{"formula": "single Sr atom on S-deficient freestanding monolayer 1T-SnS₂, with a closest pair of S atoms removed from the top and bottom surfaces", "xc": "r2SCAN+rVV10", "remark": "this method missed its lab check; a lower state that displaces an atom of the sheet isn't counted", "energy relative to bulk Sr (at its deepest site) [eV]": -2.80, "energy relative to an adatom on the pristine sheet (at its deepest site) [eV]": -0.76}